When InSc7N8 (R-3m) is calculated with SevenNet-0 (machine-learned potential), the volume per atom is 11.6 Å³ per atom.